A neutral Cl-site vacancy (VCl) in a sheet of CoFCl (36-atom cell) was studied in DFT-PBEsol, where its E_vac − E_VBM equals 5.53 eV.
A two-dimensional (2D) nanosheet of ZrI2 was studied in DFT (LDA), where its E_vac − E_VBM equals 4.37 eV.
orthorhombic PbClBr(001) surface (space group Pnma, #62) (13.7 Å film) was studied in DFT (r2SCAN), where its E_vac − E_VBM equals 6.95 eV.
Within r2SCAN+D4, an O substitutional on F (OF) in a sheet of CuF3 (1 in 24) (remark: doubtful) is found to have an E_vac − E_VBM of 10.04 eV.
tetragonal FrCdP(100) surface (space group P4/nmm, #129) (15.7 Å film) was studied in mBEEF, where its E_vac − E_VBM equals 3.17 eV.
A two-dimensional (2D) nanosheet of hexagonal SnAt2 (space group P63mc, #186) (2 layers) was studied in hybrid DFT (HSE06), where its E_vac − E_VBM equals 5.73 eV.
Within TM, monoclinic Sn2Te5(100) surface (space group C2/m, #12) (17.5 Å film) is found to have an E_vac − E_VBM of 4.66 eV.
A two-dimensional (2D) nanosheet of CaBi2S4 was studied in SG4, where its E_vac − E_VBM equals 6.35 eV.